Simulation summary

ordered Ba₀.₅Sr₀.₅Si₂ [P2/m] was studied in r2SCAN, where its E_form equals -0.41 eV per atom.

ordered FeSi₄As₁.₅P₂.₅ [P1] (P1 chemical order, 53% hetero-pairs) was studied in PBEsol, where its computed energy gap equals 0.87 eV.

In₃Ga₃PAs₅ [R3] (uniaxially strained by -0.5% along [0001]) was studied in vdW-DF2, where its volume per atom equals 28.5 A^3/atom.

In the lab, SiC (phase not stated) shows a formation enthalpy of -66.2 kJ/mol (298 K). 2H-carborundum [P6₃mc] (initially wurtzite) was studied in HSE06 (remark: doubtful: it includes the strain energy of another functional's geometry), where its E_form equals -0.31 eV per atom.

Within r2SCAN, SnZn₂F₆ [P-62m] is found to have an E_form of -2.41 eV per atom.

NbCo₂ [P6₃/mmc] ((10-10) in-plane biaxial strain of -4.5%, no out-of-plane cell relaxation) was studied in r2SCAN, where its DOS within ~0.4 eV of E_F equals 1.230 states/eV per atom, its spin polarization near E_F equals -10.98 % and its largest local magnetic moment (spin contribution) equals 1.563 μ_B.

B3 beryllium telluride was studied in r2SCANh, where its volume per atom equals 22.5 A^3/atom.

Within PBEsol, RhPtNiGa [F-43m] (+0.75% equibiaxial strain in (110)) is found to have a μ_orb of the most magnetic element of 0.044 μ_B, an E(ε) − E(0) of 1.518 meV atom⁻¹ and an average in-plane stress (σ_xx + σ_yy)/2 (tensile > 0) of 2.571 GPa.